{"formula": "cubic NiPt3", "sg": "Pm-3m, no. 221", "case": "in the NiCd3 lattice", "xc": "DFT (PBEsol)", "D(E) averaged from about 0.2 eV below to about 0.2 eV above E_F [states/eV per atom]": 2.019, "DOS spin polarization near E_F [%]": -47.06, "polycrystalline shear modulus in the Voigt-Reuss-Hill approximation [GPa]": 30.69, "polycrystalline Young's modulus (Hill) [GPa]": 79.98, "elastic tensor component C11 [GPa]": 109.5, "elastic tensor component C12 [GPa]": 46.64}
{"formula": "Sc4BSb2", "sg": "I4/mmm", "case": "-2% biaxial strain in the (100) plane", "xc": "DFT (PBEsol)", "D(E) averaged from about 0.2 eV below to about 0.2 eV above E_F [states/eV per atom]": 0.654, "E(ε) − E(0) [meV/atom]": 11.65, "mean in-plane stress σ_∥ (positive = tensile) [GPa]": -4.548}
{"formula": "Hf3In2", "sg": "R-3m", "case": "at 0.5 GPa", "xc": "rSCAN", "D(E) averaged from about 0.2 eV below to about 0.2 eV above E_F [states/eV per atom]": 0.892}
{"formula": "monoclinic Pt3Se4Te2", "sg": "Cm, no. 8", "xc": "r2SCAN+D3(BJ)", "D(E) averaged from about 0.2 eV below to about 0.2 eV above E_F [states/eV per atom]": 0.283}
{"formula": "NbCu3Al", "sg": "Cmcm", "case": "+1.5% uniaxial strain along [001], other dimensions held", "xc": "DFT (r2SCAN)", "D(E) averaged from about 0.2 eV below to about 0.2 eV above E_F [states/eV per atom]": 0.448, "E(ε) − E(0) [meV/atom]": 2.510, "σ_uniaxial (tensile > 0) [GPa]": 3.879}
{"formula": "tetragonal Zr2Ir3CuSi4", "sg": "P-4m2, no. 115", "case": "biaxially strained by +3% in the (001) plane, cell otherwise fixed", "xc": "r2SCAN+SOC", "D(E) averaged from about 0.2 eV below to about 0.2 eV above E_F [states/eV per atom]": 0.409}
{"formula": "monoclinic PtTaNbTe6", "sg": "Cm, no. 8", "case": "+1.5% biaxial strain parallel to (001)", "xc": "rVV10", "D(E) averaged from about 0.2 eV below to about 0.2 eV above E_F [states/eV per atom]": 0.285, "E(ε) − E(0) [meV/atom]": 2.819, "mean in-plane stress σ_∥ (positive = tensile) [GPa]": 1.008}
{"formula": "monoclinic TiWIrCu", "sg": "Pm, no. 6", "case": "in the TiWNiCu lattice", "xc": "EV93", "D(E) averaged from about 0.2 eV below to about 0.2 eV above E_F [states/eV per atom]": 0.636}
{"formula": "trigonal HfTi2C2", "sg": "P3m1, no. 156", "case": "at 5 gigapascals", "xc": "MN15-L", "D(E) averaged from about 0.2 eV below to about 0.2 eV above E_F [states/eV per atom]": 0.308}
{"formula": "tetragonal V2Au3Zn", "sg": "P4/mmm, no. 123", "case": "in the V2Pt3Zn lattice", "xc": "SOGGA11", "D(E) averaged from about 0.2 eV below to about 0.2 eV above E_F [states/eV per atom]": 0.918}
{"formula": "tetragonal SnSb2Se2Te2", "sg": "I-4m2, no. 119", "xc": "DFT (PBEsol)", "remark": "doubtful", "D(E) averaged from about 0.2 eV below to about 0.2 eV above E_F [states/eV per atom]": 0.325}
{"formula": "InB4N2P3", "sg": "R3m", "xc": "BEEF-vdW", "D(E) averaged from about 0.2 eV below to about 0.2 eV above E_F [states/eV per atom]": 0.120}
{"formula": "tetragonal MnIr2Al3", "sg": "P4/mmm, no. 123", "xc": "DFT (r2SCAN)", "D(E) averaged from about 0.2 eV below to about 0.2 eV above E_F [states/eV per atom]": 0.293, "DOS spin polarization near E_F [%]": -19.49, "maximum site-projected spin moment [Bohr magnetons]": 2.991}
{"formula": "tetragonal PdPtAgZn", "sg": "I4/mmm, no. 139", "xc": "AM05", "D(E) averaged from about 0.2 eV below to about 0.2 eV above E_F [states/eV per atom]": 0.348}
{"formula": "CuCdGe2As4", "sg": "I-4", "case": "+2.4% biaxial strain in the (001) plane", "xc": "hybrid DFT (HSE06)", "remark": "doubtful: the average over energy may be far from the value at the Fermi level itself, and can even change the other way", "D(E) averaged from about 0.2 eV below to about 0.2 eV above E_F [states/eV per atom]": 0.419}
{"formula": "rhombohedral Zr2AlB", "sg": "R-3m, no. 166", "xc": "DFT (PBEsol)", "D(E) averaged from about 0.2 eV below to about 0.2 eV above E_F [states/eV per atom]": 0.586, "average v_F [10⁵ m/s]": 3.832}